Simulation summary

- AuSn2 (C2/c), (001) slab, 10.7 Å film: LDA (remark: doubtful) density of states within about 0.2 eV of the Fermi level 0.520 states/eV per atom
- KRhSe2 (P-3m1), (10-10) surface, 9.9 Å film: HISS+SOC computed smallest direct gap 1.666 eV